crystal & symmetry & case & theory & remark & result \\
\hline
ZnV2O4 & I41/amd & Se substituting for Zn, 1 in 4 & r2SCAN & not the ground state & substitutional energy 4.92 eV \\
In3Ga4AsSb6 & No. 8 & neutral point defect Vac_Ga (site 3 of 4), 42-atom simulation cell & HSE06 & doubtful & net spin magnetisation per cell 0.500 Bohr magnetons; largest on-site spin moment 0.036 Bohr magnetons \\
Mg2LaPrPt2In6 & No. 25 & - & MACE-MPA-0 (machine-learned potential) & - & B0 68 GPa \\
BaCaZn & C2/m & - & WC & doubtful: it relaxed to a cell whose proportions differ from the given one's by over 8% & volume 35.4 Å³/atom \\
Ga5P3Sb2 & Imm2 & (010) surface, 10.1 Å film & PBEsol & - & E_surf 0.58 J/m² \\
MgLaGa2Al intermetallic & No. 119 & - & MACE-MPA-0 (machine-learned potential) & - & E_f -0.50 eV atom⁻¹ \\
Lu2CAt2 & P-3m1 & - & OFR2 & doubtful: it includes the strain energy of another functional's geometry & E_f -1.06 eV atom⁻¹ \\
Hf3Co2Zn3 intermetallic & No. 157 & point defect Ni_Co, 1 in every 6 substituted & PBEsol & - & density of states within about 0.4 eV of the Fermi energy 0.671 states/eV per atom \\
vanadium silicide (V5Si) & No. 65 & (010) face, slab thickness = 6.1 Å & r2SCAN+D3(BJ)-ATM & - & density of states within about 0.2 eV of the Fermi energy 1.521 states/eV per atom \\
ZnCoTe2O6 & No. 14 & - & PBEsol & - & polycrystalline longitudinal sound velocity 5.164 km/s; vt (polycrystal) 2.759 km/s; Debye characteristic temperature from elastic data 404.3 K \\
zirconium cobalt nickel antimonide (Zr2CoNiSb2) & No. 122 & (110) face, slab thickness = 6.4 Å & HSE06 & - & vacuum work function 3.91 eV \\
GaAl5P4As2 & No. 156 & - & BEEF-vdW & - & calculated widest gap in the density of states around EF 1.369 eV; calculated ε(lowest unoccupied) − ε(highest occupied) 1.369 eV \\
iridium boride (Ir3B2) & No. 43 & neutral point defect Vac_Ir (site 2 of 2), 30-atom supercell, B-rich conditions & r2SCAN+SOC & doubtful: it includes the strain energy of another functional's geometry & formation energy E_f 1.68 eV \\
Pt2Ge & P31m & - & BEEF-vdW & - & density of states within about 0.4 eV of the Fermi energy 0.266 states/eV per atom \\
SrY3In2 intermetallic & No. 26 & (110) face, slab thickness = 4.7 Å & PBEsol & - & mean nearest-neighbor separation 3.099 Å; vertical distance between the film's topmost and bottommost nuclei 3.475 Å; closest atom–atom distance 3.024 Å \\
Nb2Ta2VAl intermetallic & No. 12 & - & PET-MAD-S 1.6 (machine-learned potential) & - & volume 17.4 Å³/atom \\
magnesium mercury zinc selenide (Mg2HgZn2Se5) & No. 119 & point defect P_Se (next to 4 Mg), 1 in every 25 substituted & PBE0 & doubtful: the k-mesh, or the interpolation on it, may be too coarse & calculated widest gap in the density of states around EF 1.688 eV \\
(11-20)-oriented Tl2GeF6 surface & No. 164 & slab thickness = 8.7 Å & PBEsol & - & ionization potential (IP) 7.80 eV \\
magnesium cadmium zinc oxide (MgCdZnO3) & No. 186 & neutral point defect Vac_Cd, 48-atom simulation cell & RS-DDH & - & calculated widest gap in the density of states around EF 1.298 eV; calculated ε(lowest unoccupied) − ε(highest occupied) 0.521 eV; net spin magnetisation per cell 2 Bohr magnetons; largest on-site spin moment 0.573 Bohr magnetons \\
Mg3YCu3 intermetallic & No. 176 & (0001) face, slab thickness = 8.7 Å & SOGGA & - & density of states within about 0.2 eV of the Fermi energy 0.613 states/eV per atom \\
Ag2In3Sn2 intermetallic & No. 12 & (100) face, slab thickness = 8.3 Å & HSEsol+SOC & - & calculated Eg 0.00 eV \\
MnFe2PdNi2 & P4/mmm & (110) surface, 5.5 Å film & r2SCAN & - & magnetic moment 2.01 Bohr magnetons per atom \\
Y6PAs5 & No. 12 & point defect Sr_Y (site 1 of 2), 1 in every 18 substituted & HISS & - & density of states within about 0.4 eV of the Fermi energy 0.107 states/eV per atom \\
MnFe3Ni4 & P2/m & neutral Mn-on-Ni antisite (next to 8 Fe and 4 Ni), 32-atom cell & r2SCAN & - & density of states within about 0.4 eV of the Fermi energy 0.622 states/eV per atom; spin polarization P close to the Fermi level -53.69 %; net spin magnetisation per cell 63.62 Bohr magnetons; largest on-site spin moment 3.636 Bohr magnetons \\